First-principles data

## ordered Cd0.5Zn0.5S (P-4m2), ε_[110] = +1%, uniaxial
DFT (LDA) results
lattice constant a: 3.902 Å
lattice constant c: 5.584 Å
density: 4.726 g/cm³
mean distance to the nearest neighbour: 2.359 Å
shortest distance from Cd to its first shell of neighbours: 2.487 Å
longest distance from Cd to its first shell of neighbours: 2.487 Å

## RhCo2Al6 (P4/mmm), at 4 GPa
DFT (LDA) results
volume: 15 Å³/atom

## Cd3P2 (Pn-3m)
DFT-PBE results
formation energy: 0.1 eV/atom
observed: Cd3P2 (P42/nmc): formation enthalpy -113 kJ/mol (298 K)

## Li3Cd (Fm-3m)
PET-OMat-S (machine-learned potential) results
shear modulus (Hill average): 7.43 GPa
Young's modulus (Hill average): 20.03 GPa
elastic constant C11: 24.71 GPa
elastic constant C12: 20.69 GPa
elastic constant C44: 16.35 GPa
Poisson's ratio (Hill average): 0.348